SnGeN2 (Ima2) by PET-OMat-S (machine-learned potential) → enthalpy of formation 0.1 eV per atom